Calculated properties

[LAK on r²SCAN geometries] amorphous GaZnO_x (Ga/Zn = 1/1), Ga atom (bonded to 4 O at 1.81 to 1.91 Å), pristine, quenched model 7 (remark: such values missed their lab check; a learned potential made the glass): ⁷¹Ga C_Q = 15.9 MHz
[DD-PBE0 on HSE06 geometries] α-Al2O3 (R-3c), Mg on Al's site next to Y on Al's site, charge +2, spin 3/2, about C1 symmetry, nucleus: O with 4 Al at 1.88 to 2.06 Å, 2.43 Å from the atom with the most spin: isotropic hyperfine parameter a for ¹⁷O = -9.29 MHz, A_dip(¹⁷O) (A∥ = A_iso + 2A_dip) = -9.42 MHz, ¹⁷O NQCC = -1.27 MHz, N↑ − N↓ in the atom's Voronoi cell = 0.161 electrons
[HSE06 on r²SCAN geometries] amorphous GaZnO_x (Ga/Zn = 1/5), O atom (bonded to 1 Ga and 2 Zn; 2.68 Å from the defect) at interstitial H (charge -1; as H on metal; nearest metals Zn at 1.6 Å, Ga at 2.6 Å, Zn at 2.7 Å, Zn at 3.0 Å and Ga at 3.0 Å) (remark: such values missed their lab check; a learned potential made the glass; usually not the lowest form at this charge; includes a lasting rearrangement of the glass): C_Q(¹⁷O) = 5.21 MHz
[r2SCAN] c-Si, Al_Si-N_Si pair, charge -1, Cs symmetry, atom: the defect's N, with 2 Si and 1 Al as neighbours: maximum eigenvalue of the atom's 3×3 on-site Hessian block (all other atoms frozen) = 23.1 eV/Å², on-site IFC (intermediate axis, other atoms fixed) = 17.0 eV/Å², minimum principal value of the onsite force-constant tensor Φii (all other atoms clamped) = 4.56 eV/Å²